According to r2SCAN with HSE06 band edges, a Gd-for-C substitution in 3C-SiC (remark: this method missed its lab check) has a maximum stable charge state, q<sub>max</sub> of 4 e.
At the HSE06 level, a C-for-In substitution in ZB InP (remark: this method missed its lab check) shows a maximum stable charge state, q<sub>max</sub> of 1 e.